Simulation summary

compound & symmetry & theory & remark & energy of formation [eV per atom] \\
\hline
InAgAs$_2$ & P2/m, #10 & PET-OMat-S (machine-learned potential) & - & 0.06 \\
TaPt2Ag & P4/mmm & mBEEF & - & -0.38 \\
BaVO2 & R-3m & r²SCAN & not the ground state & -2.30 \\
HgZn2Se3 & C2 & PBEsol & - & -0.40 \\
Li2InGaS4 & I-4 & SCAN & doubtful: it includes the strain energy of another functional's geometry & -1.17 \\
Mg$_3$ZnSe$_2$Te$_2$ & Amm2, #38 & PBEsol & - & -0.87 \\
Ga$_2$B$_2$AsBi$_3$ & C2, #5 & r²SCAN & - & 0.31 \\
SrNbO$_3$ & I4/mcm, #140 & HSE06 & doubtful: it includes the strain energy of another functional's geometry & -2.88 \\
ZnScIrPt & F$\bar{4}$3m, #216 & PBEsol & - & -0.76 \\
cesium tetrafluoroaurate(III) (CsAuF$_4$) & Immm, #71 & SevenNet-0 (machine-learned potential) & - & -1.74 \\
TaMo$_3$ & Fm$\bar{3}$m, #225 & PBEsol+SOC & - & -0.12 \\
ZrGe5Ta2C2 & I4/mmm & r²SCAN & - & 0.86 \\
AgZnVS$_4$ & I$\bar{4}$, #82 & r²SCAN & - & -0.70 \\
NbPt$_2$Al & P4/mmm, #123 & r²SCAN & - & -0.88 \\
Nb$_3$Zn$_2$ & I4/mmm, #139 & PBEsol & - & 0.05 \\
Li$_2$HgSiS$_3$Se & Cm, #8 & MACE-MPA-0 (machine-learned potential) & - & -0.81 \\